Simulation summary

Compound & System & Method & Remark & Wavenumber of the highest harmonic normal mode of the defect in a frozen host [cm^-1] & net Bader charge of that fluorine atom [e] \\
\hline
interstitial fluorine in amorphous InGaZnO$_{4}$ & charge: -1, species: fluoride, F neighbors: Ga 1.92 Å, Zn 2.12 Å & r²SCAN & a learned potential made the glass & 429 & -0.80 \\